Formula  System  Functional  Remark  Result
adsorbate-free W(110)  surface W atom (bonded to 10 W, and to C of the adsorbate; level with the adsorbate-free surface's top heavy atom) beside reacted SiMe2(NMe2)2 (split into C5H15N2Si (on W) and CH3 (on W)), adsorbate coverage of 0.88 per nm²  PBEsol ΔSCF on r2SCAN+rVV10 geometries  its lab check passed, but had no case like this; other products may be lower  EB(W 4f7/2) (EF = 0, calibrated to one experimental line) 31.20 eV; W 4f7/2 core-level shift with respect to the substrate line -0.19 eV
gas-phase dissociative electron attachment e⁻ + CH2C≡CH → CHCCH⁻ + H  parent molecule: propargyl radical  ωB97M-V//ωB97X-D3(BJ)  not checked against measurements  0 K thermochemical limit for the reaction 3.05 eV
α-cristobalite SiO2(101) with 4.9 single silanols per nm²  C atom (in C9H16HfN2; bonded to 2 H and N) of the adsorbed product of the step O-Hf(C5H5)(NMe2)2* + H → O-Hf(C5H5)(NMe2)(NMeCH2)* + H2 (earlier: HfCp(NMe2)3 binds at O-H and loses NMe2 as HNMe2), coverage 0.61 per nm²  r2SCAN ΔSCF on r2SCAN+rVV10 geometries  not checked against measurements; the product may have lower forms; about the mean of a spin-split line  BE(C 1s) − BE(C 1s of C bound to 3 H and one N in gas-phase HfCp(NMe2)3) -0.71 eV; initial-state C 1s binding-energy shift vs. C bound to 3 H and N in gas-phase CpHf(NMe2)3 0.50 eV; final-state component of the C 1s CLS vs C bonded to 3 H and N in HfCp(NMe2)3(g) -1.21 eV
reaction WO(OH)(g) + e⁻ → WO⁺(g) + OH⁻(g) + e⁻  -  B2GP-PLYP-D3(BJ)//ωB97X-D3(BJ)  not checked against measurements  0 K thermochemical limit for the reaction 10.97 eV